Calculated properties

Compound	Space group	Method	Result
rhenium cobalt beryllium silicide Re<sub>2</sub>Co<sub>2</sub>BeSi	C2/m, monoclinic	DFT-r2SCAN	formation energy -0.3 eV/atom
Mg4ReN5	P-1	DFT-PBEsol	magnetic moment 0.0 μB/atom